When Li on Hg's site in MgHgSn2P4 (I-4) is calculated with HSE06, the acceptor level (0/−) above E$_{v}$ is 0.03 eV and the acceptor level (0/−) below E$_{c}$ is 1.32 eV.
We ran r2SCAN with HSE06 band edges on substitutional Mn on the Sn site in chalcopyrite-type zinc tin diphosphide and found that its donor level (+/0) above E$_{v}$ is 0.03 eV, its donor level (+/0) below E$_{c}$ is 1.64 eV, its acceptor level (0/−) above E$_{v}$ is 0.45 eV, its acceptor level (0/−) below E$_{c}$ is 1.22 eV, its double acceptor level (−/2−) above E$_{v}$ is 0.91 eV and its double acceptor level (−/2−) below E$_{c}$ is 0.77 eV.